DFT results

α-cristobalite SiO2(101) slab bearing 4.9 single silanols (≡Si-OH) per square nanometer of surface, band of the O-H stretch of hydrogen-bonded OH bonded to Si (one mode per cell) at the reacting site after the step O-HfCl3* + iPrOH → O-HfCl2(OiPr)* + HCl (earlier: HfCl4 binds at O-H and loses Cl as HCl), cell area 1.6 nm² / r²SCAN+rVV10 (remark: not checked against measurements; the product may have lower forms) / infrared intensity per cell for polarization perpendicular to the surface: 130 km/mol